PBE+D3(BJ) predicts that MoSSe (P-6m2, No. 187) (-0.5% uniaxial deformation along [11-20]) has an orientationally averaged effective hole mass (harmonic average) of 0.800 m₀, an elastic strain energy of 0.336 meV atom⁻¹ and a uniaxial stress (tension positive) of -1.003 GPa.